Task: estimate the r2SCAN+rVV10 result for bis(1-dimethylamino-2-propoxo)nickel adsorbed on bare Cu(111) (coverage 0.67 per nm², intact) (remark: this method missed its lab check; partly dissociated, with a bond stretched by over 18%).
Answer: adsorption energy (negative if bound) -2.20 eV

Task: estimate the scalar-relativistic ωB97M-V result for a neutral Cl atom interacting with a neutral V atom in vacuum (lowest-lying state found, measured from the free-atom dissociation limit) (remark: not checked against measurements).
Answer: interaction energy (0.2 Å apart) 7568.7 eV, interaction energy (0.25 Å apart) 4854.5 eV, interaction energy (0.3 Å apart) 3194.2 eV, interaction energy (0.35 Å apart) 2177.9 eV, interaction energy (0.4 Å apart) 1542.2 eV and interaction energy (0.45 Å apart) 1119.0 eV

Task: estimate the DD-PBE0 + transition-state theory with r2SCAN prefactors result for oxygen vacancy in amorphous In–Ga–O (In:Ga = 2:1) (mean value over the sites) (remark: a learned potential made the glass; not checked against measurements; only 16 of 32 sites gave a value; in r2SCAN it would probably ionise first at most sites; a larger cell would probably lower r2SCAN's barrier at most sites).
Answer: log10 of the lowest-barrier hop's rate per second (charge 0, the vacancy moves, at 100 °C) -14.4, log10 of the lowest-barrier hop's rate per second (charge 0, the vacancy moves, at 250 °C) -6.4 and log10 of the lowest-barrier hop's rate per second (charge 0, the vacancy moves, at 400 °C) -2.0

Q: What does LAK on r2SCAN geometries give for an O atom (bonded to 2 Ga and 1 Zn; 2.79 Å from the defect) at interstitial H (charge -1; as H on metal; nearest metals Zn at 1.7 Å, Zn at 2.1 Å, Ga at 2.5 Å, In at 3.2 Å and Zn at 3.4 Å) in amorphous InGaZnO_x (In/Ga/Zn molar ratio 1/3/2) (remark: such values missed their lab check; a learned potential made the glass; usually not the lowest form at this charge)?
A: The quadrupole coupling C_Q of ¹⁷O is -3.66 MHz.

Q: What does HSE give for Y at a substitutional site in c-silicon (charge 0, spin 1/2, about C1 symmetry, nucleus: Si with 4 Si at 2.35 to 2.36 Å, 5.33 Å from the atom with the most spin) (remark: sensitive to the k-mesh)?
A: The net spin on the atom (in its Voronoi cell) is 0.028 electrons, the net s spin on the atom (in its PAW sphere) is 0.003 electrons and the net p spin on the atom (in its PAW sphere) is 0.011 electrons.

Task: estimate the rev-vdW-DF2//r2SCAN+rVV10 result for the removal of one surface atom as NH3(g) on initially bare TiN(100), after adsorbing 5.6 H per nm² (0.71 nm² cell) (remark: not checked against measurements; a rebuilt layer, which a real surface needn't reach; an upper bound).
Answer: removal energy (at the easiest site found, with any ligands taken from the surface) 0.78 eV

Q: What does r²SCAN give for amorphous indium gallium zinc oxide (In:Ga:Zn = 3:1:1 in atomic ratio) with interstitial hydrogen (q = -1, H attached to an O that binds Zn at 2.01 Å, Zn at 2.13 Å and In at 2.28 Å, with the second-nearest O 1.44 Å from H) (remark: a learned potential made the glass; this method's wavenumbers just missed their lab check)?
A: The harmonic O-H stretch wavenumber is 2449 cm-1, the O-H bond length is 1.031 Å and the Bader charge of H is 0.62 e.

Q: What does HSE06 on r2SCAN geometries give for P-4m2 Si3Ge with 2.08% of the Si atoms replaced by P (7.5×10²⁰ cm⁻³) (ordered alloy, periodic array of neutral dopants, site beside 4 Si, at the undoped r2SCAN lattice, site symmetry -42m, no spin-orbit coupling) (remark: not checked against measurements; another form is close in energy, and other methods may prefer it)?
A: The energy of the conduction valley at 0.33 of the way from Γ to Z relative to the band edge (undoped host) is 0.179 eV and the change on doping in the energy of the conduction valley at 0.33 of the way from Γ to Z relative to the band edge is -0.030 eV.